First-principles data

Sr3Sc2O6 (I4/mmm)
functional: M06-SX
calculated bandgap energy: 4.07 eV

In5GaSe3S3 (P3m1), +1.5% biaxial strain in the (0001) plane
functional: HSE06+D3(BJ)
calculated bandgap energy: 1.06 eV